Simulation summary

Crystal	Symmetry	System	Theory	Remark	Result
orthorhombic GdCuSi2	#63	gap: HSE06, wavelength: 365, period: 100, width: 30, height: 150	an index that was given by hand	with an index that was given by hand	WGP extinction ratio at 365 nm 25.9 dB; wire-grid polarizer transmittance at 365 nm 66 %; index of refraction of the film at 365 nm 2.09; thin-film extinction coefficient (k) at λ = 365 nm 2.63
orthorhombic CoNiSi	#62	-	r2SCAN, at 300 K with vibrations	-	phonon-corrected volume V at 300 K from the r2SCAN meta-GGA 10.76 Å³ per atom
Zr5S2	C2/c	-	r2SCAN, from the optical spectrum	-	Drude plasma frequency 2.23 eV
rhombohedral Y2CSe	#166	-	HSE06	-	magnetic moment per atom 0.0 Bohr magnetons per atom
rhombohedral Fe7Co(01-18) surface	#166	-	r2SCAN	-	surface formation energy 2.6 J m-2
Ca2BeSi2O7	P-421m	-	at 0 K, r2SCAN	-	maximum clamped Pockels coefficient r^S 0.06 pm/V; highest ratio of constant-strain n³r to relative permittivity along the field 0.03 pm/V; maximum clamped electro-optic figure of merit n³r 0.267 pm/V
tetragonal ZnIn2GeN4	#121	-	r2SCAN	-	orientationally averaged coefficient of linear thermal expansion αL at 300 K from fully quasiharmonic r²SCAN calculations 4.7 ppm/K; proportion of the positive part of the thermal expansion coefficient α at 300 K cancelled by phonons with Grüneisen parameter γ < 0, from the r2SCAN functional 2 %
orthorhombic Cs2MnS2	#72	-	r2SCAN	-	modulus of rigidity 8 GPa; tensile modulus 20 GPa
hexagonal In2SeS	#187	-	r2SCAN+rVV10	-	modulus of rigidity 16 GPa; tensile modulus 41 GPa
tetragonal TiSn2O6	#136	-	r2SCAN	-	density 6.10 g/cc; energy relative to the most stable decomposition products 33 meV atom⁻¹; cohesive energy Ec 5.46 eV/atom
tetragonal In4GeSb2Te	#121	-	r2SCAN+rVV10	-	enthalpy of formation -0.2 eV/atom
trigonal CdIn2Se4	#164	temperature: 300	Boltzmann equation in the hybrid HSE06+D3	-	avg. phonon linewidth/frequency (300 K, BTE, HSE06) 8.35 %